Crystal; Symmetry; System; Theory; Remark; Result
4H-carborundum; -; silicon antisite on the carbon site adjacent to the nitrogen interstitial, 4H polytype, charge +1, C1 symmetry, atom: the defect's Si, with 1 N, 2 C and 3 Si as neighbours; r²SCAN; -; "maximum eigenvalue of the atom's 3×3 on-site Hessian block (all other atoms frozen) 37.9 eV/Å²; on-site IFC (intermediate axis, other atoms fixed) 29.7 eV/Å²; on-site IFC (softest axis, other atoms fixed) 12.8 eV/Å²"
a single Cr adatom on Pt(111); -; -; transition-state theory on r2SCAN+rVV10; this method missed its lab check on barriers; "hopping rate per path in the easiest direction at 25 °C 8.2e+09 s⁻¹; hopping rate per path in the easiest direction at 100 °C 2.6e+10 s⁻¹; hopping rate per path in the easiest direction at 250 °C 9.7e+10 s⁻¹"
wurtzite gallium mononitride; P6_3mc; substitutional phosphorus impurity at the nitrogen site adjacent to a gallium vacancy, spin magnetic moments of 1 and 0 μB in charge states 0 and -1, respectively; HISS; "the same atoms are lower as another defect; it has rearranged away from the named sites; this method missed its lab check"; "E(0/-1) - E_VBM 3.70 eV; E_CBM - E(0/-1) 0.36 eV"
AlN(10-10), outermost Al atoms each bonded to one OH, outermost N atoms each bonded to one H; -; reaction O-H* + Ti(NMe2)4 → O-Ti(NMe2)3* + HNMe2 (first ligand exchange), lateral cell area of 0.93 nm²; ωB97M-V//r2SCAN+rVV10; "r2SCAN+rVV10 missed its lab check on barriers; a lower path may exist; other bonds change too"; E_a,rev (from adsorbed products) 0.69 eV